## Sm3GaS6 [Pnnm], (310) surface
r²SCAN results
remark: may be polar
specific surface energy: 0.84 J/m2